First-principles data

gaseous GaCl2(NHtBu), name: (tert-butylamido)dichlorogallium by G0W0@ωB97X-D3(BJ)//ωB97X-D3(BJ) (remark: not checked against measurements) → binding energy of occupied level 20 (counted from the highest, with levels of like energy grouped) 25.0 eV, binding energy of occupied level 21 (counted from the highest, with levels of like energy grouped) 27.2 eV, binding energy of occupied level 22 (counted from the highest, with levels of like energy grouped) 27.4 eV, binding energy of occupied level 23 (counted from the highest, with levels of like energy grouped) 27.4 eV, binding energy of occupied level 24 (counted from the highest, with levels of like energy grouped) 28.0 eV